DFT results

compound & symmetry & case & functional & remark & DOS within ~0.2 eV of EF [states/eV per atom] \\
\hline
Ba₃In₂Pd₇ & - & (100) surface slab, approximately 14 Å thick, indexed in the ordered unit cell, with Ga on the outermost In sites & v2-sregTM & doubtful: a label or description may not fit the structure that was computed & 0.465 \\
AsS₂Y₃ & P-3m1 & (11-20) surface, d_slab = 3.9 Å & DFT (PBEsol) & doubtful & 0.676 \\